DFT results

rev-vdW-DF2 run on dissociation of adsorbed CH2CCH2 into adsorbed CH2CCH and H on Pt(111) (remark: this method missed its lab check) finished: E_TS − E_IS, with the adsorbed reactant as initial state = 0.76 eV, TS energy vs. gas-phase reactant = -1.66 eV
optB88-vdW//rev-vdW-DF2 run on Ir(acac)3* ⟶ Ir(acac)2* + acac* over Ir(211) at an acac precoverage of 1.1 nm⁻², 1.82 nm² cell, acac: acetylacetonate (remark: the same calculation in rev-vdW-DF2 missed its lab check on clean surfaces' barriers; DFT didn't follow the whole path) finished: E_TS − E_IS, with the adsorbed reactant as initial state = 1.16 eV
r2SCAN+rVV10//rev-vdW-DF2 run on CNH2* dissociation into NH2* and C* on the Al/Ru-terminated RuAl(110) surface (remark: the same calculation in rev-vdW-DF2 missed its lab check; the slab's lower magnetic state isn't used) finished: E_TS − E_IS, with the adsorbed reactant as initial state = 1.29 eV
rev-vdW-DF2 run on reaction cyclo[C(CH2)CCHCHCH]* → cyclo[CCCHCHCH]* + CH2* on Si-terminated ZrSi2(021) (axes c < a < b) (remark: this method missed its lab check; the barrier may be far too high, as the path may not begin at the reactant's lowest pose) finished: E_TS − E_IS, with the adsorbed reactant as initial state = 1.43 eV
rev-vdW-DF2 run on reaction Rh(hfac)(CO)2* → Rh(CO)2* + hfac* on Rh(211) precovered with 4.5 Si per nm², 1.78 nm² cell, hfac: hexafluoroacetylacetonate (remark: this method missed its lab check on clean surfaces' barriers; DFT didn't follow the whole path) finished: E_TS − E_IS, with the adsorbed reactant as initial state = 0.47 eV, TS energy vs. gas-phase reactant = -2.93 eV
RPBE//rev-vdW-DF2 run on HCOOH* → HCOO* + H* on Ru(0001) precovered with 5.9 CO/nm², 1.02 nm² surface supercell (remark: the reactant is unbound in this method, so this means little) finished: E_TS − E_IS, with the adsorbed reactant as initial state = 0.14 eV
optB88-vdW//rev-vdW-DF2 run on Ta(CH3OH)(CH3O)2N* decomposition to Ta(CH3O)2N* and CH3OH* over the N-terminated (10-11) facet of epsilon-TaN (remark: the same calculation in rev-vdW-DF2 missed its lab check; the barrier may be too low, as DFT didn't follow the whole path) finished: E_TS − E_IS, with the adsorbed reactant as initial state = 0.29 eV
r2SCAN+rVV10//rev-vdW-DF2 run on SiF2I2* dissociation to SiFI2* + F* on the Ti5Si3(0001) surface exposing both Si and Ti (remark: the same calculation in rev-vdW-DF2 missed its lab check; run without spin, with rev-vdW-DF2's change with spin added; the program warned about an electronic state; an adsorbate has partly split; the barrier may be too low, as DFT didn't follow the whole path; it probably has a faster way to split) finished: E_TS − E_IS, with the adsorbed reactant as initial state = 0.27 eV
r2SCAN+rVV10//rev-vdW-DF2 run on the reaction CH4* → CH3* + H* on Si-terminated tetragonal MoSi2(112) precovered with 6.5 CH3 per nm², 1.24 nm² cell (remark: the same calculation in rev-vdW-DF2 missed its lab check on clean surfaces' barriers; the surface itself rearranges; the layer has a lower arrangement that the search missed; may include a further rebuilding of the surface) finished: E_TS − E_IS, with the adsorbed reactant as initial state = 2.12 eV
RPBE//rev-vdW-DF2 run on SiH4* → SiH3* + H* on Co/Si-terminated CoSi(100) with 1.9 (Cp) per nm² already adsorbed, 1.56 nm² surface supercell finished: E_TS − E_IS, with the adsorbed reactant as initial state = 0.21 eV, reverse activation barrier from the separately adsorbed products = 0.40 eV, TS energy vs. gas-phase reactant = -0.38 eV
RPBE//rev-vdW-DF2 run on reaction Ti(N(CH3)2)2Cl2* → Ti(N(CH3)2)Cl2* + N(CH3)2* on Al-terminated γ-TiAl(110) precovered with 3.7 N(CH3)2 per nm², 1.37 nm² surface supercell (remark: the layer rearranges into a higher form than its reference, and a lower one may exist; the reactant is unbound in this method, so this means little) finished: E_TS − E_IS, with the adsorbed reactant as initial state = 5.13 eV
rev-vdW-DF2 run on reaction Ni(dmap)2* → Ni(CH3N(CH3)CH2C(CH3)O)(dmap)* + H* on Al/Ni-terminated NiAl(110) precovered with 1.8 dmap per nm², 1.64 nm² cell, dmap: 1-dimethylamino-2-propoxide (remark: this method missed its lab check on clean surfaces' barriers; the barrier may be too high, as the path starts above the reactants' lowest state; the layer rearranges into a higher form than its reference, and a lower one may exist; the search may have missed a lower arrangement of the layer) finished: E_TS − E_IS, with the adsorbed reactant as initial state = 1.56 eV, TS energy vs. gas-phase reactant = 0.82 eV
optB88-vdW//rev-vdW-DF2 run on the reaction RuO4* → RuO3* + O* on Ru/Si-terminated CsCl-type RuSi(110) precovered with 12.3 O per nm², 0.97 nm² cell (remark: the same calculation in rev-vdW-DF2 missed its lab check on clean surfaces' barriers; the surface itself rearranges; the layer rearranges into a higher form than its reference, and a lower one may exist; an adsorbed state may be short-lived; the layer has a lower arrangement that the search missed; the barrier may be too high, as the path starts above the reactants' lowest state; the search may have missed a lower arrangement of the layer; may include a further rebuilding of the surface; an earlier saddle may be higher) finished: E_TS − E_IS, with the adsorbed reactant as initial state = 0.66 eV
RPBE//rev-vdW-DF2 run on reaction Ti(N(CH3)2)2(NH3)Cl2* → Ti(N(CH3)2)2(NH3)Cl* + Cl* on N/Ti-terminated TiN(100) finished: E_TS − E_IS, with the adsorbed reactant as initial state = 0.87 eV
rev-vdW-DF2 run on the reaction AlH(CH3)2* → AlH(CH3)* + CH3* on Al/Co-terminated CoAl(110) precovered with 14.3 Al per nm², 0.91 nm² cell (remark: this method missed its lab check on clean surfaces' barriers; it may split as it lands) finished: E_TS − E_IS, with the adsorbed reactant as initial state = 0.12 eV
rev-vdW-DF2 run on surface reaction RhCl3* → RhCl2* + Cl* on RhAl (110), Al/Rh-terminated, carrying 5.9 Cl per nm² beforehand, 1.01 nm² surface supercell (remark: this method missed its lab check on clean surfaces' barriers; an adsorbed state may be short-lived; the saddle has no imaginary mode on a rigid slab) finished: E_TS − E_IS, with the adsorbed reactant as initial state = 0.06 eV
RPBE//rev-vdW-DF2 run on reaction H2* → 2 H* on Ni-terminated δ-Ni2Si(100) (axes b < a < c) precovered with 5.7 Cl per nm², 1.05 nm² surface supercell (remark: the barrier may be too high, as the path starts above the reactants' lowest state) finished: E_TS − E_IS, with the adsorbed reactant as initial state = 0.47 eV, reverse activation barrier from the separately adsorbed products = 0.49 eV, TS energy vs. gas-phase reactant = 0.18 eV, TS energy shift, covered minus clean surface, gas-referenced = 0.08 eV
rev-vdW-DF2 run on reaction ScCp3* → Sc(cyclo[CCHCHCHCH])Cp2* + H* on Al/Sc-terminated Al3Sc(111) precovered with 2.5 CH3CH(CH2)CH3 per nm², 2.03 nm² surface supercell (remark: this method missed its lab check on clean surfaces' barriers) finished: E_TS − E_IS, with the adsorbed reactant as initial state = 0.49 eV, TS energy shift, covered minus clean surface, gas-referenced = -0.60 eV
r2SCAN+rVV10//rev-vdW-DF2 run on reaction Mo(acac)3* → Mo(acac)2* + acac* on Mo(110) precovered with 4.6 CH3 per nm², 1.75 nm² cell, acac: acetylacetonate (remark: the same calculation in rev-vdW-DF2 missed its lab check on clean surfaces' barriers) finished: E_TS − E_IS, with the adsorbed reactant as initial state = 1.56 eV
r2SCAN+rVV10//rev-vdW-DF2 run on C2H5(ads) → CH3(ads) + CH2(ads) on Al/Cu-terminated θ CuAl2(101) (remark: the same calculation in rev-vdW-DF2 missed its lab check) finished: E_TS − E_IS, with the adsorbed reactant as initial state = 2.06 eV
rev-vdW-DF2 run on reaction SiH3N(CH3)2* → SiH2N(CH3)2* + H* on Si-terminated MnP-type RhSi(011) (axes b < a < c) precovered with 7.6 Cl per nm², 1.58 nm² surface supercell (remark: this method missed its lab check on clean surfaces' barriers; the layer rearranges into a higher form than its reference, and a lower one may exist) finished: E_TS − E_IS, with the adsorbed reactant as initial state = 0.06 eV, TS energy vs. gas-phase reactant = -0.92 eV, TS energy shift, covered minus clean surface, gas-referenced = 0.79 eV
r2SCAN+rVV10//rev-vdW-DF2 run on the reaction Si3H8* → SiH3SiH2SiH2* + H* on Ni/Si-terminated NiSi(111) precovered with 1.3 iPr-amd per nm², 1.54 nm² cell, iPr-amd: N,N'-diisopropylacetamidinate (remark: the same calculation in rev-vdW-DF2 missed its lab check on clean surfaces' barriers; an adsorbed state may be short-lived; only a state on top of the layer, and a chemisorbed one may have been missed; it may split as it lands; getting through the layer probably has a higher barrier; the top lies below the separated reactants or products) finished: E_TS − E_IS, with the adsorbed reactant as initial state = -0.17 eV
rev-vdW-DF2 run on CH3C(CH)O* → CH2C(CH)O* + H* step on the (001) face of Al/Cu-terminated η2-CuAl, indexed with b < c < a (remark: this method missed its lab check) finished: E_TS − E_IS, with the adsorbed reactant as initial state = 1.35 eV
rev-vdW-DF2 run on decomposition of surface-bound SiHCl3 to surface-bound SiCl3 and H on Si-terminated PtSi(011) (b < a < c) bearing an Pt precoverage of 17.7 per nm², 1.58 nm² surface supercell (remark: this method missed its lab check on clean surfaces' barriers; an adsorbed state may be short-lived; it may split as it lands; the saddle is mainly another motion than the bond's breaking) finished: E_TS − E_IS, with the adsorbed reactant as initial state = 0.02 eV
rev-vdW-DF2 run on the reaction COH* → OH* + C* on Hf/N-terminated HfN(100) (remark: this method missed its lab check) finished: E_TS − E_IS, with the adsorbed reactant as initial state = 0.07 eV
optB88-vdW//rev-vdW-DF2 run on the reaction Mo(CO)5* → Mo(CO)4* + CO* on Mo/N-terminated β-Mo2N(001) (remark: the same calculation in rev-vdW-DF2 missed its lab check; only an estimate, as no saddle converged) finished: E_TS − E_IS, with the adsorbed reactant as initial state = 0.10 eV
optB88-vdW//rev-vdW-DF2 run on reaction Ni(CH2CHCH2)(Cp)* → Ni(CH2CHCH)(Cp)* + H* on Si-terminated NiSi2(111) precovered with 2.6 N(CH3)2 per nm², 1.15 nm² surface supercell (remark: the same calculation in rev-vdW-DF2 missed its lab check on clean surfaces' barriers) finished: E_TS − E_IS, with the adsorbed reactant as initial state = 1.48 eV, TS energy vs. gas-phase reactant = 0.00 eV
optB88-vdW//rev-vdW-DF2 run on the reaction CH3CHCH2* → CH3CHCH* + H* on Sc/Si-terminated ScSi(010) (axes c < a < b) (remark: the same calculation in rev-vdW-DF2 missed its lab check) finished: E_TS − E_IS, with the adsorbed reactant as initial state = 0.83 eV, TS energy vs. gas-phase reactant = -0.04 eV
RPBE//rev-vdW-DF2 run on dissociation of H from adsorbed AlH2(N(CH3)2), leaving AlH(N(CH3)2)* with H* also adsorbed, on the Al-terminated (10-11) facet of Ni2Al3 finished: E_TS − E_IS, with the adsorbed reactant as initial state = 0.53 eV, TS energy vs. gas-phase reactant = -1.28 eV
rev-vdW-DF2 run on surface reaction SiH3CH3_ad → SiH2CH3_ad + H_ad on Si-terminated TaSi2(10-12) in the presence of 9.2 coadsorbed Cl per nm², 1.53 nm² surface supercell (remark: this method missed its lab check on clean surfaces' barriers; the surface itself rearranges; the layer has a lower arrangement that the search missed; the layer rearranges into a higher form than its reference, and a lower one may exist; may include a further rebuilding of the surface; the layer is metastable) finished: E_TS − E_IS, with the adsorbed reactant as initial state = 1.01 eV
rev-vdW-DF2 run on Co(CH2CHCH2)(CO)3(a) → Co(CH2CHCH2)(CO)2(a) + CO(a) on Si-terminated CoSi2(111) with 2.7 adsorbed N(CH3)2 per nm², 1.49 nm² surface supercell (remark: this method missed its lab check on clean surfaces' barriers; the path may rise further; only an estimate, as no saddle converged) finished: E_TS − E_IS, with the adsorbed reactant as initial state = 0.37 eV
optB88-vdW//rev-vdW-DF2 run on the reaction SiF2I2* → SiFI2* + F* on Si-terminated Mo5Si3(110) (remark: the same calculation in rev-vdW-DF2 missed its lab check; the path may rise further; only an estimate, as no saddle converged) finished: E_TS − E_IS, with the adsorbed reactant as initial state = 0.08 eV, TS energy vs. gas-phase reactant = -0.55 eV